| Crystal | Space group | Case | Method | C_Q(¹¹B) [MHz] | EFG asymmetry parameter η | Local spin population from Voronoi analysis [electrons] | Spin-up minus spin-down s occupation in the atom's PAW sphere [electrons] | p contribution to the site's PAW-sphere spin magnetisation [electrons] |
|---|---|---|---|---|---|---|---|---|
| BN | F4̄3m | defect pair of a missing boron atom and a carbon-on-nitrogen substitution, charge 0, spin 1, about C3v symmetry, nucleus: B with 3 N at 1.55 to 1.59 Å and 1 C at 1.56 Å, 3.04 Å from the atom with the most spin, mean of 3 alike | hybrid DFT (HSE06) | -1.09 | 0.52 | 0.002 | 0.001 | 0.004 |